DFT results

gaseous MoCl4(NCMe)2⁺, doublet, cation of: bis(acetonitrile)tetrachloromolybdenum
functional: ωB97X-D3(BJ)
Hirshfeld charge on the Mo atom: 0.71 e
Hirshfeld charge on each Cl atom: -0.07 e
Hirshfeld charge on each acetonitrile ligand: 0.29 e
Hirshfeld spin population on the Mo atom: 0.77
lowest Hirshfeld spin population on one Cl atom: -0.01
highest Hirshfeld spin population on one Cl atom: 0.10

Gd-substituted wurtzite AlN (33.3% cation-site substitution), (0001) layer under equibiaxial strain of -1%, one Al₃₂Gd₁₆N₄₈ special quasi-random cell, domain-wall-free polarity inversion through the h-BN-like layered structure
functional: r2SCAN+rVV10
remark: not checked against measurements
switching barrier: 424.8 meV per formula unit
energy of the reversed state relative to the start, with the dopants left in place: 3.5 meV per formula unit

H transfer from adsorbed CH₃CCH₃ to the Si/Ti-terminated C54-TiSi₂(131) surface (unit cell with a < b < c) to give CH₃CCH₂* and H*
functional: rev-vdW-DF2
C-H distance in the transition state (breaking bond): 1.71 Å
magnitude of the transition state's imaginary frequency (rigid slab): 790 cm-1
net Bader charge on the adsorbate in the transition state: -1.23 e
zero-point correction to the forward barrier: -0.13 eV

bare Co(0001) surface, reaction Ru(EtCp)2 → Ru(EtCp)* + EtCp* (Ru(EtCp)2 = bis(ethylcyclopentadienyl)ruthenium) at a full inhibitor layer of butanethiol (bound by BuSH → C4H9S* + ½ H2; 6.1 per nm²), less one molecule per cell,, in-plane cell area 1.47 nm²
functional: rev-vdW-DF2//r2SCAN+rVV10
remark: not checked against measurements; a structure isn't fully relaxed; a surface atom is drawn up, over an unknown barrier; an inhibitor lifts off the surface, over an unknown barrier; from a constrained structure, not a true saddle; includes a rearrangement of the surface; the inhibitors move aside, over an unknown barrier
transition-state energy (relative to the separated reactants): 4.85 eV
activation barrier (from the adsorbed state): 5.35 eV
shift of the transition-state energy by the inhibitor (inhibited less uninhibited surface, each at its best site): 5.24 eV

substitutional Br at the Ni site 4.2 Å below the Al/Ni-terminated NiAl(110) surface
functional: RPBE on rescaled rev-vdW-DF2 geometries
remark: the same calculation in rev-vdW-DF2 missed its lab check on pure metals
substitution energy (Br taken from gaseous HBr minus ½ H2, Ni returned to ferromagnetic solid Ni): 5.27 eV

non-crystalline Hf₂Si₂O₅N₂, reaction Hf-O + H2O → Hf-OH + H-O of one molecule with one Hf-O bond, mean from a sample of 3 typical bonds
functional: r2SCAN+rVV10
remark: this method missed its lab check on reaction energies; a learned potential made the glass; the search is unsure in glasses with a metal; many such bonds gave no path; at some sites the attacked bond doesn't fully break
reaction energy (from the free gas and the empty glass, negative if favourable): 0.35 eV

Cd-substituted wurtzite ZnS (25% cation-site substitution), fully relaxed, single Zn₃₆Cd₁₂S₄₈ SQS
functional: DFT-PBEsol
remark: not checked against measurements
static permittivity perpendicular to c (at fixed strain): 8.97
static permittivity along c (at fixed strain): 9.53
optical permittivity perpendicular to c: 6.07
optical permittivity along c: 6.19

clean RuAl(110) slab, surface Ru atom (bonded to 6 Al and 4 Ru, and to C and Al of the adsorbate; 0.2 Å above the adsorbate-free surface's top heavy atom) beside reacted AlMe2Cl (split into C2H6Al (on Ru) and Cl (on Al and Ru)), adsorbed at an areal density of 1.00/nm²
functional: r2SCAN ΔSCF on r2SCAN+rVV10 geometries
remark: its lab check passed, but had no case like this; its calibration, in a metal, may not carry over; other products may be lower
core-level Ru 3d5/2 binding energy (from the Fermi level, calibrated to one measured line): 278.90 eV

monoclinic gallium(III) oxide, germanium interstitial migration, path: the lowest for long-range travel along one line, charge +2
functional: DFT-PBEsol
remark: a rival form or path lies close; not checked against measurements
lowest principal value of the saddle's elastic dipole less the ground state's orientation average (positive if it expands the crystal): -4.8 eV
middle principal value of the saddle's elastic dipole less the ground state's orientation average (positive if it expands the crystal): -4.0 eV
highest principal value of the saddle's elastic dipole less the ground state's orientation average (positive if it expands the crystal): 0.6 eV

polar orthorhombic ZrO₂ (space group Pca2_1) with 6.25% of the cations replaced by Nb and 3.12% of the anions replaced by N, zero external stress, one Zr₃₀Nb₂O₆₂N₂ SQS supercell, one domain, index 1 for the long axis and 3 for the polar axis, pointing along P relative to fluorite
functional: DFT-HSE06
remark: not checked against measurements
elastic constant C11: 332 GPa
elastic constant C22: 400 GPa
elastic constant C33: 400 GPa
elastic constant C23: 129 GPa
elastic constant C13: 93 GPa
elastic constant C12: 121 GPa

hydrogenated amorphous silicon carbide (SiC:H) with 42% H (modelled as Si40C44H60), reaction Si-Si + NH3 → Si-NH2 + H-Si of one molecule with one Si-Si bond, at one 2.21 Å bond picked as typical, with the attacked Si bonded to 1 H, 2 C and 1 Si, and the leaving Si to 3 C and 1 Si at angles of 88°, 100° and 115° to the bond
functional: r2SCAN on r2SCAN+rVV10 geometries
remark: barely checked against measurements; the glass is a bond-switching model; other bonds change too; probably about 0.2 eV too low, to judge by coupled cluster on molecules; the attacked bond doesn't fully break
transition-state energy (relative to the free gas and the empty glass): 3.15 eV
activation barrier (from the molecule's lowest state beside the bond): 2.97 eV

polar orthorhombic (Pca21) ZrO2 with Zn on 3.12% of the cation sites and compensating vacancies on 1.56% of the O sites, stress-free, one quasi-random Zr31ZnO63 cell
functional: DFT-r2SCAN
remark: not checked against measurements
lattice constant a: 5.280 Å
lattice constant b: 5.070 Å
lattice constant c: 5.109 Å

one Ag atom on free-standing monolayer 1H-TaS2 with two S vacancies, one in each face and as close as they can be, where it lands
functional: rev-vdW-DF2
Bader charge of Ag: -0.09 e
Hirshfeld moment of Ag: 0.03 μB
net spin moment: 1.25 μB
shortest Ag-Ta distance: 2.84 Å

gas-phase reaction AlH2Cl → AlH2 + Cl
functional: PBE0-D3(BJ)
remark: not checked against measurements
bond dissociation enthalpy at 298 K: 489.5 kJ/mol
reaction entropy at 298 K and 1 bar: 125 J/(mol K)

cyclo[CCCH(O)CHCHCH] adsorbed on Mo(321)
functional: RPBE//rev-vdW-DF2
remark: the same calculation in rev-vdW-DF2 missed its lab check
formation energy (against H2O(g), CH4(g) and H2(g)): 6.79 eV

β-silicon nitride, phosphorus at the nitrogen position (P_N), charge -1, spin 1/2, on the N site with 3 Si at a mean 1.74 Å, about C1 symmetry, nucleus: Si with 4 N at 1.70 to 1.74 Å, 3.19 Å from the atom with the most spin
functional: DFT-HSE06
remark: this charge is never the stable one; the isotropic part lacks core polarization
principal ²⁹Si hyperfine value (smallest in size): -114 MHz
principal ²⁹Si hyperfine value (middle in size): -114 MHz
principal ²⁹Si hyperfine value (largest in size): -135 MHz

gaseous Ta(NEt)I3, name: (ethylimido)triiodotantalum
functional: ωB97M-V//ωB97X-D3(BJ)
remark: not checked against measurements
vertical ionization energy: 9.12 eV
adiabatic ionization energy: 8.91 eV
adiabatic electron affinity: 1.84 eV

the first transition state in the aqueous cleavage of the Ti-O bond of Ti(OH)3-OTi(OH)3 (a cluster model of TiO2) by NH3, 3 further explicit waters, etchant at 1 mol/L, a path on which the metal first binds the new group; at this point: Ti-N forms
functional: B3LYP-D4/C-PCM
Ti-O distance (bond to the leaving group): 1.797 Å
magnitude of the imaginary frequency: 171 cm-1
Ti-N distance (forming bond): 3.009 Å
angle between the forming bond and the bond to the leaving group: 171 degrees

amorphous InGaZnO₄ (a-InGaZnO₄), O atom (bonded to 1 In, 1 Ga and 1 Zn at 1.80 to 2.10 Å), defect-free, melt-quenched sample 3
functional: DFT-r2SCAN
remark: such values missed their lab check; a learned potential made the glass
quadrupole coupling C_Q of ¹⁷O: 5.50 MHz
field-gradient asymmetry η: 0.45

gaseous YCp2(NH2)
functional: PBE0-D3(BJ)
dipole moment: 0.34 D
HOMO energy: -6.39 eV
calculated HOMO-LUMO gap: 5.27 eV
zero-point energy: 503.7 kJ/mol
standard entropy at 298 K: 456 J/(mol K)
harmonic wavenumber of the strongest infrared band: 790 cm-1

Pb substitutional at the Sn site of freestanding single-layer 1T-SnS₂
functional: dielectric-dependent range-separated hybrid r2SCAN
remark: such values missed their lab check
transition level above valence band (0/-1): 2.62 eV
transition level below conduction band (0/-1): 0.97 eV
transition level relative to the vacuum level (0/-1): -5.41 eV
transition level above valence band (-1/-2): 3.24 eV
transition level below conduction band (-1/-2): 0.35 eV
transition level relative to the vacuum level (-1/-2): -4.79 eV

gas-phase reaction Ru(CO)4(PEt3) → Ru(CO)3(PEt3) + CO
functional: a collision-limit estimate on CCSD(T)//PBE0-D3(BJ)
remark: not checked against measurements
log10 of an upper bound on the high-pressure rate constant in s⁻¹ (200 °C): 3.4
log10 of an upper bound on the high-pressure rate constant in s⁻¹ (300 °C): 6.0
log10 of an upper bound on the high-pressure rate constant in s⁻¹ (400 °C): 7.8

a (110) superlattice of perovskite SrTiO3 and SrZrO3, 1 and 1 cation planes in turn, stress-free, space group P21, pseudocubic axes a ≤ b
functional: DFT (LDA)
remark: not checked against measurements; the cell is polar, so this may be a frozen ferroelectric's response; omits the quantum motion that keeps real SrTiO3 non-polar
ionic polarization from formal charges: 15.0 μC/cm²

dissociation step *Al(CH₃)₂Cl₂ → *Al(CH₃)Cl₂ + *CH₃ on the Al-terminated (001) facet of theta-phase CuAl₂
functional: harmonic transition-state theory on optB88-vdW//rev-vdW-DF2
remark: the same calculation in rev-vdW-DF2 missed its lab check on barriers
log10 of the forward rate constant in s⁻¹ (200 °C): 5.0
log10 of the forward rate constant in s⁻¹ (300 °C): 6.2
log10 of the forward rate constant in s⁻¹ (400 °C): 7.0
log10 of the backward rate constant in s⁻¹ (300 °C, per site at unit coverages): 4.2

La-substituted wurtzite AlN (8.33% cation-site substitution), (0001) film, biaxial strain ε = -2%, one quasi-random cation arrangement in an Al₄₄La₄N₄₈ cell
functional: DFT-PBEsol
remark: the same calculation in r2SCAN+rVV10 missed its lab check
electromechanical coupling kt²: 4.1 %

gaseous SiClI⁻, doublet, anion of: chloroiodosilylene
functional: ωB97X-D3(BJ)
harmonic wavenumber (mode 1 of 3 in ascending order): 115 cm-1
harmonic wavenumber (mode 2 of 3 in ascending order): 285 cm-1
harmonic wavenumber (mode 3 of 3 in ascending order): 409 cm-1

W at the coincidence interface of Ru(0001) with two sheets of graphene, one solute atom per 0.82 nm², matched at 13:16 surface cells, rotated by 13.9°, graphene strained by -1% and -1%
functional: RPBE+D4
remark: the same calculation in r2SCAN missed its lab check; an idealized interface, with no sites tried inside the graphene
Rice-Wang change in the work of separation per solute atom (negative if embrittling) (solute on the graphene fracture surface): 8.60 eV

Ru(0001) with 1.0 F per nm² on its terrace, etch step *RuF3 + *F → RuF4(g) (the Ru is an adatom, and takes F from the terrace), 1.01 nm² cell
functional: RPBE//r2SCAN+rVV10
remark: not checked against measurements; a higher saddle may lie on the way; a structure isn't fully relaxed
activation barrier: 0.62 eV
reverse barrier (from the adsorbed products): 0.10 eV

the gas-phase reaction GaCpMe2 → GaCpMe + Me
functional: a collision-limit estimate on ωB97M-V//PBE0-D3(BJ)
remark: not checked against measurements
log10 of an upper bound on the high-pressure rate constant in s⁻¹ (200 °C): -15.1
log10 of an upper bound on the high-pressure rate constant in s⁻¹ (300 °C): -9.3
log10 of an upper bound on the high-pressure rate constant in s⁻¹ (400 °C): -5.1

gaseous InMe2(NMe2), name: (dimethylamido)dimethylindium
functional: binary-encounter-Bethe (BEB) theory on Hartree-Fock orbitals with an ωB97M-V threshold
remark: not checked against measurements
total electron-impact ionization cross section at 50 eV: 17.2 Å²
total electron-impact ionization cross section at 70 eV: 18.3 Å²
total electron-impact ionization cross section at 100 eV: 17.9 Å²
total electron-impact ionization cross section at 200 eV: 14.3 Å²
total electron-impact ionization cross section at 500 eV: 8.54 Å²
total electron-impact ionization cross section at 1000 eV: 5.22 Å²

hydroxylated monoclinic HfO2(-111), with 2.3 terminal OH and 2.3 bridging OH per nm², band of the symmetric C-H stretch of CH3 bonded to Si (3 modes per cell) at the reacting site after the step O-H* + SiMe3(NMe2) → O-SiMe3* + HNMe2, 1.3 nm² cell
functional: rev-vdW-DF2
remark: not checked against measurements; the product may have lower forms
infrared intensity (per cell, field normal to the surface): 1.6 km/mol

L12 scandium trialuminide (Pm-3m, #221), orientation-averaged, single crystal, diffuse surface scattering (p = 0)
functional: RPBE + a Boltzmann size-effect model
remark: not checked against measurements; its bulk resistivity comes from a calculation that missed its lab check
square-wire resistivity at 295 K (5 nm wide): 33.1 μΩ cm
square-wire resistivity at 295 K (10 nm wide): 20.2 μΩ cm
square-wire resistivity at 295 K (20 nm wide): 13.6 μΩ cm
square-wire resistivity at 295 K (50 nm wide): 9.64 μΩ cm